Simulation summary

ordered Cs₀.₅Li₀.₅NpTe₂ (space group Cmcm, No. 63) / r²SCAN+rVV10 / average net Bader charge per Cs atom: 0.76 e / average net Bader charge per Li atom: 0.87 e / average net Bader charge per Np atom: 1.68 e / average net Bader charge per Te atom: -1.25 e
La2 Pd3 Sn4 Ti1 (space group P4̄m2, No. 115) / r2SCAN / average net Bader charge per La atom: 1.58 e / average net Bader charge per Ti atom: 1.18 e / average net Bader charge per Pd atom: -1.03 e / average net Bader charge per Sn atom: -0.31 e
Au1 Se3 Sn1 Y1 (space group Pnma, No. 62) / r²SCAN+rVV10 / average net Bader charge per Y atom: 1.95 e / average net Bader charge per Au atom: -0.19 e / average net Bader charge per Sn atom: 1.02 e / average net Bader charge per Se atom: -0.93 e
Ag5 La1 Ra2 S6 (space group C2/m, No. 12) / r²SCAN+rVV10 / average net Bader charge per Ag atom: 0.32 e / average net Bader charge per Ra atom: 1.52 e / average net Bader charge per La atom: 1.89 e / average net Bader charge per S atom: -1.09 e
YNiP (space group P63/mmc) / r2SCAN / average net Bader charge per Y atom: 1.78 e / average net Bader charge per Ni atom: -0.51 e / average net Bader charge per P atom: -1.27 e
C10H5ClF2N2OS (space group P-1) / r²SCAN+rVV10 / average net Bader charge per F atom: -0.69 e
Cr1 Mn1 Te3 (space group R3̄, No. 148) / r²SCAN+rVV10 / average net Bader charge per Mn atom: 0.95 e / average net Bader charge per Cr atom: 0.97 e / average net Bader charge per Te atom: -0.64 e
Al1 Co2 La2 Mg3 (space group Cm, No. 8) / r2SCAN / average net Bader charge per La atom: 0.94 e / average net Bader charge per Mg atom: 1.10 e / average net Bader charge per Co atom: -2.53 e / average net Bader charge per Al atom: -0.13 e
HgZnTe2 (space group Pmc21) / r²SCAN+rVV10 / average net Bader charge per Hg atom: 0.17 e / average net Bader charge per Zn atom: 0.60 e / average net Bader charge per Te atom: -0.39 e
Br2 I1 Sr1 (space group C2/m, No. 12) / r²SCAN+rVV10 / average net Bader charge per Sr atom: 1.58 e / average net Bader charge per I atom: -0.04 e / average net Bader charge per Br atom: -0.77 e
KSrP (space group Pnma) / r²SCAN+rVV10 / average net Bader charge per K atom: 0.71 e / average net Bader charge per Sr atom: 1.39 e / average net Bader charge per P atom: -2.11 e
ordered Hf₀.₅Zr₀.₅NiCuAl (space group P4̄m2, No. 115) / r2SCAN / average net Bader charge per Hf atom: 1.51 e / average net Bader charge per Zr atom: 1.48 e / average net Bader charge per Ni atom: -1.48 e / average net Bader charge per Cu atom: -1.07 e / average net Bader charge per Al atom: 1.05 e
Cr1 Fe1 Ni1 O4 (space group P2₁, No. 4) / r²SCAN+U / average net Bader charge per Ni atom: 1.34 e / average net Bader charge per Fe atom: 1.91 e / average net Bader charge per Cr atom: 1.86 e / average net Bader charge per O atom: -1.27 e
Al3 C2 O5 Sc3 (space group P6₃/mmc, No. 194) / r2SCAN / average net Bader charge per Sc atom: 2.01 e / average net Bader charge per Al atom: 2.46 e / average net Bader charge per C atom: -2.81 e / average net Bader charge per O atom: -1.56 e
Cs2TlAcCl6 (space group P21/c) / r²SCAN+rVV10 / average net Bader charge per Cs atom: 0.88 e / average net Bader charge per Tl atom: 0.75 e / average net Bader charge per Ac atom: 2.24 e / average net Bader charge per Cl atom: -0.79 e
alpha-gadolinium pyrosilicate / r2SCAN / average net Bader charge per Gd atom: 2.25 e / average net Bader charge per Si atom: 3.31 e / average net Bader charge per O atom: -1.59 e
CaAu2ZnAl2 (space group P-3m1) / r2SCAN / average net Bader charge per Ca atom: 1.45 e / average net Bader charge per Au atom: -2.39 e / average net Bader charge per Zn atom: 0.18 e / average net Bader charge per Al atom: 1.57 e
RbScSiO4 (space group P21/m) / r2SCAN / average net Bader charge per Rb atom: 0.88 e / average net Bader charge per Sc atom: 2.11 e / average net Bader charge per Si atom: 3.29 e / average net Bader charge per O atom: -1.57 e
Ag2 F8 Pd1 Ru1 (space group P1̄, No. 2) / r2SCAN / average net Bader charge per Ag atom: 0.88 e / average net Bader charge per Pd atom: 1.14 e / average net Bader charge per Ru atom: 2.18 e / average net Bader charge per F atom: -0.63 e
Cs3 S6 Sc1 Y2 (space group C2/m, No. 12) / r²SCAN+rVV10 / average net Bader charge per Cs atom: 0.78 e / average net Bader charge per Y atom: 2.04 e / average net Bader charge per Sc atom: 1.91 e / average net Bader charge per S atom: -1.39 e
Au1 Ga1 Pd2 (space group Fmmm, No. 69) / r2SCAN / average net Bader charge per Pd atom: -0.19 e / average net Bader charge per Au atom: -0.36 e / average net Bader charge per Ga atom: 0.74 e
PtH₁₄C₁₀O₄ (space group P1̄, No. 2) / r²SCAN+rVV10 / average net Bader charge per Pt atom: 0.98 e / average net Bader charge per H atom: 0.05 e / average net Bader charge per C atom: 0.28 e / average net Bader charge per O atom: -1.13 e
Bi1 In14 Mg1 (space group Amm2, No. 38) / r2SCAN / average net Bader charge per Mg atom: 1.40 e / average net Bader charge per In atom: -0.05 e / average net Bader charge per Bi atom: -0.63 e
Cs3 F9 K1 Mg2 (space group P3̄m1, No. 164) / r2SCAN / average net Bader charge per Cs atom: 0.93 e / average net Bader charge per K atom: 0.88 e / average net Bader charge per Mg atom: 1.79 e / average net Bader charge per F atom: -0.81 e
C₆H₅Cl₃KNO₅Ru (space group P1̄, No. 2) / r²SCAN+rVV10 / average net Bader charge per K atom: 0.87 e / average net Bader charge per Ru atom: 1.54 e / average net Bader charge per C atom: 0.52 e / average net Bader charge per O atom: -1.00 e / average net Bader charge per N atom: 0.20 e / average net Bader charge per H atom: 0.21 e
As2 Ba6 N1 Se1 (space group P2₁/c, No. 14) / r²SCAN+rVV10 / average net Bader charge per Ba atom: 1.20 e / average net Bader charge per As atom: -1.92 e / average net Bader charge per N atom: -1.87 e / average net Bader charge per Se atom: -1.48 e
F9 K3 Li2 Pt1 (space group P3̄m1, No. 164) / r2SCAN / average net Bader charge per K atom: 0.90 e / average net Bader charge per Li atom: 0.91 e / average net Bader charge per Pt atom: 1.99 e / average net Bader charge per F atom: -0.72 e
Ag1 Ba2 O6 Rh1 (space group I4/m, No. 87) / r2SCAN / average net Bader charge per Ag atom: 1.06 e / average net Bader charge per Ba atom: 1.61 e / average net Bader charge per Rh atom: 1.90 e / average net Bader charge per O atom: -1.03 e
Ag1 Ce2 Cs3 Se6 (space group C2/m, No. 12) / r²SCAN+rVV10 / average net Bader charge per Cs atom: 0.77 e / average net Bader charge per Ag atom: 0.44 e / average net Bader charge per Ce atom: 1.87 e / average net Bader charge per Se atom: -1.08 e
K3WO(SH)S3 (space group Pmn21) / r²SCAN+rVV10 / average net Bader charge per K atom: 0.84 e / average net Bader charge per W atom: 2.14 e / average net Bader charge per O atom: -1.05 e / average net Bader charge per H atom: -0.08 e / average net Bader charge per S atom: -0.88 e
F11 Hf1 In2 (space group Ibam, No. 72) / r2SCAN / average net Bader charge per In atom: 2.28 e / average net Bader charge per Hf atom: 2.98 e / average net Bader charge per F atom: -0.69 e
Ti2NbS6 (space group C2/m) / r²SCAN+rVV10 / average net Bader charge per Ti atom: 1.82 e / average net Bader charge per Nb atom: 1.93 e / average net Bader charge per S atom: -0.93 e